Computed values

compound & method & remark & energy difference between substitutional Hf and the most stable state of Hf there [eV] & energy difference between the substitutional Hf–vacancy pair on Ir sites and the most stable state of Hf there [eV] \\
\hline
Hf diffusion along the Σ11 (113)[1-10] symmetric tilt grain boundary in fcc Ir & DFT-PBEsol & the same calculation in r2SCAN missed its lab check & 0.00 & 0.99 \\